Simulation summary

1T-PtSe2, neutral antisite Se on the Pt sublattice (Se_Pt), Pt-rich chemical potentials, 27 atoms per supercell, biaxial ε∥ = -1.5% in (0001)
functional: MACE-MPA-0 (machine-learned potential)
remark: doubtful: it includes the strain energy of another functional's geometry
formation energy E_f: 2.6 eV

EuB6 (space group Pm-3m), neutral interstitial B (B_i), Eu-rich limit, 28-atom supercell
functional: GGA-PBEsol
formation energy E_f: 4.3 eV

Mg14SiBi (space group Amm2), neutral vacancy on the Mg sublattice (V_Mg) (site 6 of 7), 32-atom supercell, referenced to the pure elements
functional: MACE-MPA-0 (machine-learned potential)
formation energy E_f: 0.2 eV

Hf3SSe5 (space group P3m1), neutral antisite S on the Se sublattice (S_Se) (site 3 of 5), 36-atom supercell, referenced to the pure elements
functional: GGA-PBE
remark: doubtful: it includes the strain energy of another functional's geometry
formation energy E_f: -0.5 eV

Cd2SSe (space group P3m1), neutral vacancy on the Se sublattice (V_Se) (site 3 of 3), 36-atom supercell, referenced to the pure elements
functional: PET-MAD-S 1.6 (machine-learned potential)
formation energy E_f: 3.0 eV

GaAl4As5 (space group Imm2), neutral vacancy on the As sublattice (V_As) (next to 2 Al and 2 Ga), 30-atom supercell, referenced to the pure elements
functional: PBE+D4
remark: doubtful: it includes the strain energy of another functional's geometry
formation energy E_f: 3.7 eV

Mo4S3Se4Te (space group P3m1), neutral antisite Mo on the S sublattice (Mo_S) (site 1 of 3), 36-atom supercell, referenced to the pure elements
functional: rev-vdW-DF2
formation energy E_f: 5.0 eV

Zn2SSe (space group R3m), neutral vacancy on the Zn sublattice (V_Zn) (next to 3 S and 1 Se), 28-atom supercell, referenced to the pure elements
functional: MACE-MPA-0+D3(BJ) (machine-learned potential)
formation energy E_f: 3.1 eV

LiBiO3 (space group R-3), neutral Bi vacancy, 40-atom cell, from the pure elements
functional: AM05
remark: doubtful: it includes the strain energy of another functional's geometry
formation energy E_f: 10.2 eV

Suzuki-type Li6MgCl8, neutral vacancy on the Cl sublattice (V_Cl) (6-fold site), 30-atom supercell, referenced to the pure elements
functional: MACE-MPA-0 (machine-learned potential)
formation energy E_f: 3.4 eV

HfSnSe2Te2 (space group Pm), neutral antisite Sn on the Te sublattice (Sn_Te) (next to 2 Hf and 1 Sn), 24-atom supercell, referenced to the pure elements
functional: rev-vdW-DF2
remark: doubtful: it includes the strain energy of another functional's geometry
formation energy E_f: 0.5 eV

AlAs, neutral antisite Al on the As sublattice (Al_As), Al-rich limit, 32-atom supercell
functional: GGA-PBE
formation energy E_f: 2.8 eV